Calculated properties

Within hybrid DFT (HSE06), Al on Y's site next to Ca on Y's site in cubic Y2O3 [Ia-3] (remark: the host may rearrange around Al_Y–Ca_Y(+1); shallow levels aren't counted) is found to have a highest thermodynamically stable charge state of 1 e. The beryllium-copper pair (BeGa–CuGa) in zinc-blende GaAs [F$\bar{4}$3m, #216] was studied in hybrid DFT (HSE06) (remark: shallow levels aren't counted), where its highest thermodynamically stable charge state equals 0 e and its most negative thermodynamically stable charge state equals -3 e.